B9NSc [R-3m]; r2SCAN; shear modulus G 170 GPa; Young's modulus E 410 GPa; Poisson's ratio 0.21; density 2.99 g/cc; bulk modulus under hydrostatic loading 233 GPa; universal anisotropy 0.33
Cr3Rh2Ru [P4/mmm]; r2SCAN (remark: With all its spins parallel, the crystal lies 123 meV per spin above this order in r2SCAN, which is far less than in the model. So its spins don't follow the model, and none of these values can be relied on); Curie-Weiss temperature θCW -839 K
CuPt4Y [F-43m]; r2SCAN; mean atoms-in-molecules (AIM) basin volume for Y 13.9 Å³; mean atoms-in-molecules (AIM) basin volume for Pt 18.8 Å³; mean atoms-in-molecules (AIM) basin volume for Cu 14.6 Å³
Rh2Sm3 [R-3]; r2SCAN; ρλ along the worst axis 35.8 ×10⁻¹⁶ Ω m²
AgAu2Ba8Pt [P2/m]; r2SCAN; Fermi-level DOS projected onto Ba 5d orbitals (per eV per Ba atom) 0.75; Fermi-level DOS projected onto Pt 5d orbitals (per eV per Pt atom) 0.056; Fermi-level DOS projected onto Ag 4d orbitals (per eV per Ag atom) 0.014; Fermi-level DOS projected onto Au 5d orbitals (per eV per Au atom) 0.022
AuNSr4 [I4_1/a]; r2SCAN; absorptive part of the interband relative permittivity at 3 eV 5.0; absorptive part of the interband relative permittivity at 5 eV 3.1
CdMgO4Pd [Imma]; r2SCAN; volume 12 Å3/atom
F8MnSb2 [C2/m]; r2SCAN+U+rVV10; shear modulus G 14.2 GPa; Young's modulus E 37.9 GPa; Poisson's ratio 0.34; density 4.65 g/cc; bulk modulus under hydrostatic loading 37.0 GPa; universal anisotropy 14
Ni5SSn [P4/mmm]; r2SCAN; mean Bader charge on nickel atoms 0.04 e; mean Bader charge on tin atoms 0.53 e; mean Bader charge on sulfur atoms -0.74 e
C34H28CaN2O8P2 [C2]; r2SCAN+rVV10; first-order pressure coefficient of the electronic gap -90.2 meV/GPa; computed V(dE_g/dV) 1.25 eV; computed slope of the minimum direct gap vs. ln(V/V0) 0.29 eV; bulk modulus under hydrostatic loading 13.9 GPa
C16H18Cl2N2O10Pd [P-1]; r2SCAN with spin–orbit coupling; band gap Eg including spin-orbit coupling (r2SCAN) 2.52 eV
AlHfNb2 [P2_1/m]; r2SCAN; absorptive part of the interband relative permittivity at 3 eV 15; absorptive part of the interband relative permittivity at 5 eV 12